{"formula": "RuPuAgO₆", "sg": "C2/c, #15", "xc": "DFT-HSE06", "theoretical band gap E_g [eV]": 1.29}
{"formula": "AuCeI₆", "sg": "P1̄, #2", "xc": "r²SCAN+rVV10", "theoretical band gap E_g [eV]": 0.00}
{"formula": "PdMnTe₃", "sg": "Pm, #6", "xc": "DFT-HSE06", "theoretical band gap E_g [eV]": 0.00}
{"formula": "ReC₂O₂I₂", "sg": "R3̄, #148", "xc": "DFT-HSE06", "theoretical band gap E_g [eV]": 1.72}
{"formula": "monoclinic indium orthovanadate", "sg": "C2/m, #12", "xc": "DFT-HSE06", "theoretical band gap E_g [eV]": 4.53}
{"formula": "MnBr₄", "sg": "C2/c, #15", "xc": "DFT-HSE06", "theoretical band gap E_g [eV]": 0.41}
{"formula": "Pt₂RhTi₃", "sg": "P4/mmm, #123", "xc": "DFT-r2SCAN", "theoretical band gap E_g [eV]": 0.00}
{"formula": "C15H10F3NO2", "sg": "P21", "xc": "r²SCAN+rVV10", "theoretical band gap E_g [eV]": 3.00}
{"formula": "Np₂SrLiO₈", "sg": "C2/m, #12", "xc": "DFT-HSE06", "theoretical band gap E_g [eV]": 2.29}
{"formula": "SnFeLi₂O₄", "sg": "C2/c, #15", "xc": "DFT-HSE06", "theoretical band gap E_g [eV]": 2.11}
{"formula": "SnAu₄Ca", "sg": "F4̄3m, #216", "xc": "DFT-HSE06", "theoretical band gap E_g [eV]": 0.00}
{"formula": "RbKNa2Li12Si4O16", "sg": "I4/m", "xc": "DFT-HSE06", "theoretical band gap E_g [eV]": 6.68}